DFT results

r2SCAN+U+rVV10 gives orthorhombic Cs₂PbFeCl₆ (Immm, orthorhombic) a net spin moment of 0.0 μB per atom.
r²SCAN gives antiperovskite Sm₃InN an unscreened free-carrier plasma energy ħω_p of 3.24 eV, a lowest volume plasmon energy E_p of 0.69 eV, a threshold photon energy ħω_ib for interband absorption of 0.91 eV, a transparency window width above the plasmon energy of 0.22 eV, a total solar absorptance of an opaque surface of 50 % and a T_vis of a 10 nm film of 22 %.
r2SCAN+U gives MgGaVO4 (Imma) a m*_h,∥c of 3.6 mₑ, an a-axis hole effective mass of 7.2 mₑ and a m*_h,b of 10 mₑ.
r2SCAN+rVV10 predicts that monoclinic Cs₆OS₂ (P2₁/c, monoclinic) has a mean Bader charge on cesium atoms of 0.73 e, a mean Bader charge on oxygen atoms of -1.41 e and a mean Bader charge on sulfur atoms of -1.49 e.
r²SCAN gives trigonal NaCaNi (P3̄m1, trigonal) a worst-axis ρ_0λ of 28.5 ×10⁻¹⁶ Ω m² and a transport spin polarization of -9 %.
r²SCAN gives orthorhombic TiFeGe₂ (Pbam, orthorhombic) an elastic stiffness C44 of 78.9 GPa, an elastic stiffness C55 of 83.0 GPa and an elastic stiffness C66 of 73.8 GPa.
r²SCAN predicts that hexagonal SrCa₂Ge₆ (P6/mmm, hexagonal) has an imaginary part of the interband dielectric function at 3 eV of 8.0 and an imaginary part of the interband dielectric function at 5 eV of 7.1.
r2SCAN+U shifted to the HSE06 gap predicts that trigonal TlPbFeF₆ (P3, trigonal) has an ordinary refractive index at 589 nm of 1.82 and a n (E ∥ c, λ = 589 nm) of 1.78.
r2SCAN+U gives UTiF7 (P21) a uranium site moment of 1.70 μB and a titanium site moment of 0.69 μB.
r²SCAN gives YPt2Al3 (C2/m) a density of states at the Fermi energy including spin-orbit interaction of 0.43 per eV per atom and a cohesive energy including spin-orbit coupling of 5.29 eV per atom.
r²SCAN gives rhombohedral Cs₃AlF₆ (R3̄, rhombohedral) a theoretical density of 4.51 g/cm^3.
r2SCAN+rVV10 gives monoclinic Ta₂PdSe₄S₂ (C2/m, monoclinic) a density of states at the Fermi level of 0.16 per eV per atom.
r²SCAN predicts that orthorhombic Rb₂TeOF₄ (Cmcm, orthorhombic) has a Rb 4p orbital occupancy per atom of 6.0, a DOS-weighted average of E − E_VBM over occupied Rb 4p states of -8.17 eV, a Te 5s orbital occupancy per atom of 1.4, a DOS-weighted average of E − E_VBM over occupied Te 5s states of -7.08 eV, a Te 5p orbital occupancy per atom of 1.7 and a DOS-weighted average of E − E_VBM over occupied Te 5p states of -3.60 eV.
r²SCAN predicts that hexagonal V₅P₃ (P6₃/mcm, hexagonal) has a real part of the dielectric function at 633 nm of 0.88 and an ε_2 at 633 nm of 27.
r2SCAN+rVV10 shifted to the HSE06 gap predicts that orthorhombic Cs₂KNaSe₂ (Ibam, orthorhombic) has an index of refraction along a at a wavelength of 589 nm of 2.04, a n_b(589 nm) of 2.07 and a n (E ∥ c, λ = 589 nm) of 2.03.
r2SCAN+rVV10 predicts that KCeTeBr2 (Cmcm) has an electric field gradient V_zz at K of -0.86 ×10²¹ V/m², a η_Q(K) of 0.05, an absolute value of eQV_zz/h at the potassium nucleus of 1.26 MHz, a highest pure quadrupole resonance frequency of potassium of 0.629 MHz, an electric field gradient V_zz at Te of -12.8 ×10²¹ V/m² and a η_Q(Te) of 0.13.
r²SCAN predicts that orthorhombic CsOH (Pnma, orthorhombic) has a K of 21.7 GPa.
r²SCAN predicts that TaPd5Ag2 (I4/mmm) has an interband ε_2 averaged over 800–2500 nm of 28.
r²SCAN predicts that Sc3IrIn2 (Cmmm) has an unscreened free-carrier plasma energy ħω_p of 2.83 eV, a minimum Drude plasma frequency over polarization directions of 2.12 eV, a lowest volume plasmon energy E_p of 13.05 eV, a total solar absorptance of an opaque surface of 45 %, a T_vis of a 10 nm film of 26 % and a bandwidth of hyperbolic dispersion of 0.00 eV.
r²SCAN gives orthorhombic Ti₆NbRh₅ (Immm, orthorhombic) a reflectivity for light of wavelength 450 nm of 50 %, a reflectivity for light of wavelength 550 nm of 61 %, a reflectivity for light of wavelength 633 nm of 63 % and a reflectivity for light of wavelength 650 nm of 63 %.
r²SCAN predicts that orthorhombic Ca₃Ag₃Zn₈ (Immm, orthorhombic) has an elastic stiffness C44 of 24.5 GPa, an elastic stiffness C55 of 26.6 GPa and an elastic stiffness C66 of 39.8 GPa.
r2SCAN+rVV10 gives monoclinic Y₆GeBi₂Te₃ (C2/m, monoclinic) an unscreened free-carrier plasma energy ħω_p of 3.49 eV, a minimum Drude plasma frequency over polarization directions of 3.35 eV, a lowest volume plasmon energy E_p of 1.06 eV, a transparency window width above the plasmon energy of 0.00 eV, a total solar absorptance of an opaque surface of 63 % and a T_vis of a 10 nm film of 41 %.
r2SCAN+rVV10 predicts that hexagonal La₂NiSb₂ (P6₃/mmc, hexagonal) has an electric field gradient V_zz at La of -1.31 ×10²¹ V/m², a η_Q(La) of 0.00, an absolute value of eQV_zz/h at the lanthanum nucleus of 6.50 MHz, a highest pure quadrupole resonance frequency of lanthanum of 1.39 MHz, an electric field gradient V_zz at Ni of 3.74 ×10²¹ V/m² and a η_Q(Ni) of 0.00.
r2SCAN + SOC predicts that trigonal Ra₃ZnNb₂O₉ (P3̄m1, trigonal) has a magnitude of the valence-band spin splitting of 0.00 meV, a k-linear spin-splitting coefficient of the valence band of 0.00 eV Å, a spin-orbit-induced spin splitting in the conduction band of 0.00 meV and a k-linear conduction-band spin-splitting coefficient of 0.00 eV Å.